Calculated properties

## GaNi2Mg (P42/mmc, no. 131)
DFT (PBEsol) results
incompressibility: 127 GPa

## CS2 (P42/mnm), at 4 GPa
SevenNet-0+D3(BJ) (machine-learned potential) results
remark: doubtful: it relaxed to a cell whose proportions differ from the given one's by over 8%
incompressibility: 31 GPa

## AgSc2CSn (P4/mmm)
MACE-MPA-0 (machine-learned potential) results
incompressibility: 100 GPa

## Pt7Au2 (P-31m, no. 162)
DFT (r2SCAN) results
incompressibility: 242 GPa

## SnHgCu2Te4 (I-4, no. 82)
PET-MAD-S 1.6 (machine-learned potential) results
incompressibility: 47 GPa

## CrTlCs2F6 (Fm-3m, no. 225)
HSEsol results
incompressibility: 41 GPa

## Mg4SeSTe2 (Aem2, no. 39)
optPBE-vdW results
incompressibility: 42 GPa

## CsTlLi2Br4 (I-42m)
SOGGA results
incompressibility: 15 GPa

## InPd3Sc4 (R-3m, no. 166)
DFT (PBEsol) results
incompressibility: 110 GPa

## In5AuLa (P4/mmm, no. 123)
DFT (PBEsol) results
incompressibility: 65 GPa

## SnIrCuSe4 (Imma, no. 74)
MACE-MPA-0 (machine-learned potential) results
incompressibility: 66 GPa

## Fe3Cr (Pm-3m, no. 221)
MACE-MPA-0 (machine-learned potential) results
incompressibility: 103 GPa

## Sb (Pm-3m, no. 221)
DFT (LDA) results
incompressibility: 65 GPa
measured: Sb (trigonal, R-3m): bulk modulus 40.4 GPa (single crystal, 295 K, Reuss value from single-crystal elastic constants)

## InMg2Rh3 (P4/mmm, no. 123), on the lattice of Rh3Zn2In
DFT (r2SCAN) results
incompressibility: 191 GPa

## HgPd5 (C2/m, no. 12)
PET-OMat-S (machine-learned potential) results
incompressibility: 146 GPa

## Mn7Fe (I4/mmm)
SevenNet-0 (machine-learned potential) results
incompressibility: 226 GPa

## Al3Cu2CoHfScLi (Pm, no. 6)
DFT (r2SCAN) results
incompressibility: 104 GPa

## In4AgCuNi6 (I4/mmm, no. 139), on the lattice of Ni6CuAgAl4
DFT (PBEsol) results
incompressibility: 314 GPa

## GaPd3 (Pm-3m, no. 221)
WC results
incompressibility: 191 GPa

## CoYGeSi (Cmcm, no. 63)
PET-OMat-S (machine-learned potential) results
incompressibility: 109 GPa

## Rb2AsGeH (P21/m, no. 11), on the lattice of Rb2AsSnH
PET-MAD-S 1.6 (machine-learned potential) results
incompressibility: 12 GPa

## TiNb (Pmm2)
DFT (PBEsol) results
incompressibility: 144 GPa

## ordered Hf0.5Ti2.5Ge2 (P4/m, no. 83)
PET-OMat-S (machine-learned potential) results
incompressibility: 126 GPa

## CrVTi (Imma, no. 74), on the lattice of TiTaCr
DFT (r2SCAN) results
incompressibility: 121 GPa

## YSc2Se3 (P-3m1)
MACE-MPA-0 (machine-learned potential) results
incompressibility: 72 GPa

## Y2Ba2S5 (Ima2, no. 46)
PET-OMAD-S (machine-learned potential) results
incompressibility: 47 GPa

## TiF3 (Pm-3m)
SOGGA results
incompressibility: 112 GPa

## NbKS2 (P-6m2, no. 187)
DFT (PBEsol) results
incompressibility: 78 GPa

## Mg2Be4Se3Te3 (P3m1)
DFT (PBEsol) results
incompressibility: 56 GPa

## BiYTe (P4/nmm, no. 129)
PET-OMat-S (machine-learned potential) results
incompressibility: 52 GPa

## In3MgEu4 (R-3m, no. 166)
PET-OMat-S (machine-learned potential) results
incompressibility: 31 GPa

## Ni2MgCl6 (C2/m, no. 12)
rVV10 results
incompressibility: 29 GPa